Computed values

rev-vdW-DF2 run on SiCl2 adsorbate on delta-Ni2Si(100) indexed with b < a < c, Ni termination, precovered with SiCl at 5.7 nm⁻², lateral cell area: 1.05 nm² (remark: the layer rearranges into a higher form than its reference, and a lower one may exist) finished: shortest bond from adsorbate Cl to surface Ni = 2.31 Å, shortest bond from adsorbate Si to surface Ni = 2.19 Å, longest Cl-Si bond length within the adsorbate = 2.20 Å